Computed values

## ZrHfO4 [I41/a]
optB88-vdW results
calculated bandgap energy: 4.42 eV

## Cd2RbCsF6 [Fm-3m]
revPBE+D3 results
remark: doubtful
directionally averaged hole effective mass (harmonic mean): 1.070 m₀